Computed values

transition-state theory on r2SCAN+rVV10 (no better than guessing on published processes) gives the initial uptake of tetrakis(dimethylamido)hafnium after the inhibitor (dimethylamino)trimethylsilane (100 Pa; a full layer wherever it stays) on Si0.5Ge0.5(100)-(2×1), with one H on each dimer atom versus amorphous HfO2 with 6.7 OH per nm² (precursor pressure at the surface 10 Pa) (remark: this method missed its lab check on sticking probabilities; first steps on ideal surfaces, not a film's selectivity; one patch of a glass that a learned potential made; the limits are for a further step that takes 1 s or no time; this approach missed its lab check on selectivity; uptake on H-terminated SiGe may be too low; uptake on HfO2 is rough) a lower limit of log10 of the uptake rate on H-terminated SiGe over that on HfO2 (150 °C) of 1.9, a lower limit of log10 of the uptake rate on H-terminated SiGe over that on HfO2 (250 °C) of 2.5, a upper limit of log10 of the uptake rate on H-terminated SiGe over that on HfO2 (150 °C) of 14.9 and a upper limit of log10 of the uptake rate on H-terminated SiGe over that on HfO2 (250 °C) of 13.1.